compound  system  theory  remark  log10(R_Ru(0001)/R_AlN) for uptake at 150 °C  log10(R_Ru(0001)/R_AlN) for uptake at 250 °C  log10(R_Ru(0001)/R_AlN) for uptake at 350 °C
clean Ru(0001) vs. AlN(0001) with 75% of the surface Al atoms terminated by NH$_{2}$ and 25% by NH$_{3}$  initial uptake of bis(ethylcyclopentadienyl)ruthenium after the inhibitor 3-hexyne (100 Pa; a full layer wherever it stays), gas-phase precursor at a pressure of 10 Pa  transition-state theory on rev-vdW-DF2//r2SCAN+rVV10 (no better than guessing on published processes)  this method missed its lab check on sticking probabilities; first steps on ideal surfaces, not a film's selectivity; this approach missed its lab check on selectivity; uptake on AlN may be too low; uptake on Ru(0001) is rough  17.2  13.7  11.3